Computed values

formula; case; functional; remark; IP [eV]
PbI2; two-dimensional crystal, two monolayers in the same orientation, iodine above iodine; SCAN; -; 6.54
LuTlPI; sheet, two layers, turned 180°, Tl over Lu; r²SCAN; doubtful; 5.56
Bi2Te3; sheet, two layers, parallel, Te over a deeper Te; HSEsol; -; 5.32
PtTe2; two-dimensional crystal, two monolayers stacked with a 180° twist, tellurium above tellurium; HSE06@PBE; -; 4.78
GaSe; two-dimensional crystal, bilayer, 180° twist, Se on top of Ga; LDA; -; 5.49
InTe; two-dimensional crystal, bilayer, 180° twist, Te above a hollow site; r²SCAN; -; 5.18
SbGaSe2S; sheet, two layers, turned 180°, Se over S; PBE+D3; doubtful; 5.36
SnSe2; two-dimensional crystal, bilayer, 0° twist, Se over deeper-lying Se; HSE06@PBE; -; 6.37
GeSb2STe3; sheet; r²SCAN; doubtful; 4.58
PbCl2; sheet, two layers, parallel, Cl over a deeper Cl; HSE06@PBE; -; 7.93
WSeTe; sheet, two layers, parallel, Se over a hollow; PBE+D3(BJ); doubtful; 3.94
BiSbS3; sheet, two layers, turned 180°, S over Bi; PBE+D3(BJ); doubtful; 5.92
Tl2O; two-dimensional crystal, bilayer, one layer rotated by 180°, Tl over deeper-lying Tl; r²SCAN; -; 4.94
CoO2; two-dimensional crystal, bilayer, 180° twist, O on top of Co; LDA+U; -; 8.41
ScSbSeTe2; two-dimensional crystal; LDA; doubtful; 5.89
WS2; two-dimensional crystal, bilayer, 180° twist, S on top of W; PBE+D3(BJ); -; 5.27